| crystal | space group | method | mass density [g cm⁻³] | cohesive energy [eV per atom] | density of states at the Fermi level [per eV per atom] |
|---|---|---|---|---|---|
| tetragonal SnGaAu | P4/nmm | DFT-r2SCAN | 9.69 | 3.29 | 0.33 |